Simulation summary

r²SCAN run on Au3 Ca2 Sn2 in R-3m finished: width of the photon-energy range with hyperbolic dispersion = 0.00 eV, mean imaginary dielectric constant ε₂ due to interband transitions at wavelengths of 800 to 2500 nm = 35
r²SCAN run on Ga4 Ir1 Rh3 Sr2 in P-4m2 finished: width of the photon-energy range with hyperbolic dispersion = 0.00 eV, mean imaginary dielectric constant ε₂ due to interband transitions at wavelengths of 800 to 2500 nm = 39
r²SCAN+rVV10 run on As1 Te5 Zr4 in C2/m finished: width of the photon-energy range with hyperbolic dispersion = 0.25 eV, mean imaginary dielectric constant ε₂ due to interband transitions at wavelengths of 800 to 2500 nm = 15
r²SCAN run on Sr2ScPt4Ge3 in P-4m2 finished: width of the photon-energy range with hyperbolic dispersion = 0.00 eV, mean imaginary dielectric constant ε₂ due to interband transitions at wavelengths of 800 to 2500 nm = 34
r²SCAN run on Al5 Nb1 Rh4 in P4/mmm finished: width of the photon-energy range with hyperbolic dispersion = 0.00 eV, mean imaginary dielectric constant ε₂ due to interband transitions at wavelengths of 800 to 2500 nm = 31
r²SCAN run on Al3 Ga2 La1 in C2/m finished: width of the photon-energy range with hyperbolic dispersion = 0.00 eV, mean imaginary dielectric constant ε₂ due to interband transitions at wavelengths of 800 to 2500 nm = 57
r²SCAN run on Bi1 Ca2 Ga3 Pt4 in P-4m2 finished: width of the photon-energy range with hyperbolic dispersion = 0.00 eV, mean imaginary dielectric constant ε₂ due to interband transitions at wavelengths of 800 to 2500 nm = 46
r²SCAN+rVV10 run on K1 La1 Li1 Te4 in P4/nmm finished: width of the photon-energy range with hyperbolic dispersion = 1.82 eV, mean imaginary dielectric constant ε₂ due to interband transitions at wavelengths of 800 to 2500 nm = 5.7
r²SCAN run on Mg1 Pd2 Si1 in Cmcm finished: width of the photon-energy range with hyperbolic dispersion = 0.00 eV, mean imaginary dielectric constant ε₂ due to interband transitions at wavelengths of 800 to 2500 nm = 28
r²SCAN run on Ga3 Zn5 in Cmmm finished: width of the photon-energy range with hyperbolic dispersion = 0.00 eV, mean imaginary dielectric constant ε₂ due to interband transitions at wavelengths of 800 to 2500 nm = 33
r²SCAN run on Ga5 Mg6 Sn1 in Cmmm finished: width of the photon-energy range with hyperbolic dispersion = 0.13 eV, mean imaginary dielectric constant ε₂ due to interband transitions at wavelengths of 800 to 2500 nm = 22
r²SCAN run on Sr2Ag3Au in Cm finished: width of the photon-energy range with hyperbolic dispersion = 0.00 eV, mean imaginary dielectric constant ε₂ due to interband transitions at wavelengths of 800 to 2500 nm = 24
r²SCAN run on Mg4 Pt5 Y1 in P4/mmm finished: width of the photon-energy range with hyperbolic dispersion = 0.00 eV, mean imaginary dielectric constant ε₂ due to interband transitions at wavelengths of 800 to 2500 nm = 33
r²SCAN run on Au2 Sr1 Zn4 in P42/mnm finished: width of the photon-energy range with hyperbolic dispersion = 0.00 eV, mean imaginary dielectric constant ε₂ due to interband transitions at wavelengths of 800 to 2500 nm = 41
r²SCAN run on Al8 Sr3 Y1 in R3m finished: width of the photon-energy range with hyperbolic dispersion = 0.00 eV, mean imaginary dielectric constant ε₂ due to interband transitions at wavelengths of 800 to 2500 nm = 38
r²SCAN run on Al3 Au3 Sr1 in P21/m finished: width of the photon-energy range with hyperbolic dispersion = 0.00 eV, mean imaginary dielectric constant ε₂ due to interband transitions at wavelengths of 800 to 2500 nm = 39
r²SCAN run on Ga3 Ni4 Pd1 Y2 in P-4m2 finished: width of the photon-energy range with hyperbolic dispersion = 0.00 eV, mean imaginary dielectric constant ε₂ due to interband transitions at wavelengths of 800 to 2500 nm = 43
r²SCAN run on La2CuAu4Al3 in P-4m2 finished: width of the photon-energy range with hyperbolic dispersion = 0.00 eV, mean imaginary dielectric constant ε₂ due to interband transitions at wavelengths of 800 to 2500 nm = 39
r²SCAN run on Ni1 Ru1 Sc1 in Imma finished: width of the photon-energy range with hyperbolic dispersion = 0.00 eV, mean imaginary dielectric constant ε₂ due to interband transitions at wavelengths of 800 to 2500 nm = 53
r²SCAN run on Au1 Ca4 Pt1 in C2/c finished: width of the photon-energy range with hyperbolic dispersion = 0.00 eV, mean imaginary dielectric constant ε₂ due to interband transitions at wavelengths of 800 to 2500 nm = 36
r²SCAN run on Ag2 Cu9 La1 in R-3m finished: width of the photon-energy range with hyperbolic dispersion = 0.00 eV, mean imaginary dielectric constant ε₂ due to interband transitions at wavelengths of 800 to 2500 nm = 52
r²SCAN run on Ag1 C1 Ti2 in P63/mmc finished: width of the photon-energy range with hyperbolic dispersion = 0.00 eV, mean imaginary dielectric constant ε₂ due to interband transitions at wavelengths of 800 to 2500 nm = 41
r²SCAN+rVV10 run on BaSn2Bi3 in Pmmn finished: width of the photon-energy range with hyperbolic dispersion = 0.00 eV, mean imaginary dielectric constant ε₂ due to interband transitions at wavelengths of 800 to 2500 nm = 34
r²SCAN run on B2 Er1 Rh3 in P6/mmm finished: width of the photon-energy range with hyperbolic dispersion = 0.00 eV, mean imaginary dielectric constant ε₂ due to interband transitions at wavelengths of 800 to 2500 nm = 32